Simulation summary

Compound  Space group  Case  Functional  Result
AgHg₃Ti₃NbO₁₂  R-3, rhombohedral  -  r2SCAN meta-GGA  shear modulus of elasticity 66 GPa; E-modulus 173 GPa
WONI  Pnma, orthorhombic  -  r2SCAN+rVV10  crystal density 6.94 g cm⁻³; energy above the convex hull of competing phases 118 meV per atom; cohesion energy 5.30 eV/atom
ReBe3  Pm-3m  -  DFT (PBEsol)  atomic volume 9.5 Å³/atom
Sr₂Pr₂As₃Br  R-3m, rhombohedral  -  r2SCAN+rVV10  E_form -1.79 eV/atom
BN  F-43m, cubic  -  DD-r2SCANH  smallest vertical gap relative to the band gap E_g, both from DD-r2SCANH 4.90 eV
B2 NiAl  -  -  r2SCAN, from the Fermi surface  ⟨ħω_p⟩ 7.34 eV
Ca3WO6  R3  -  r2SCAN+U  net spin moment 0.00 Bohr magnetons per atom
LuBeCrO₄  Pnma, orthorhombic  -  r2SCAN meta-GGA  κ-weighted median phonon MFP (r2SCAN, BTE, 300 K) 43.0 nm; r2SCAN BTE 4ph share of heat-carrying phonon scattering at T = 300 K 9.8 %
NaBe₆Al₄SbO₁₅  R3m, rhombohedral  -  r2SCAN meta-GGA  computed VBM–CBM gap 4.85 eV
SrGa₂  P6/mmm, hexagonal  -  r2SCAN meta-GGA  net spin moment 0.00 Bohr magnetons per atom
VW₇  Im-3m, cubic  -  r2SCAN+rVV10  shear modulus of elasticity 150 GPa; E-modulus 388 GPa
SbBrF₂  P2₁/c, monoclinic  -  r2SCAN+D4  crystal density 4.57 g cm⁻³; energy above the convex hull of competing phases 17 meV per atom
cubic perovskite BaRuO3  Pm-3m  (211) surface  r2SCAN meta-GGA  vacuum work function 4.05 eV
Hf₅Te₄  I4/m, tetragonal  -  r2SCAN meta-GGA  middle principal plasma frequency normalised by the highest 0.99; total solar absorptance of a smooth, flat surface 49 %; light transmittance τ_v of a layer of thickness 10 nm under daylight illumination 37 %; −ε_1/ε_2 at 633 nm 0.04; reflectance (633 nm) 48 %; variation of reflectance R with polarisation at 633 nm 14 points
Cu4Ge  I4/m  -  r2SCAN meta-GGA  atomic volume 12.2 Å³/atom
LiBeSb  P63mc  -  HSE06 hybrid DFT  computed VBM–CBM gap 1.33 eV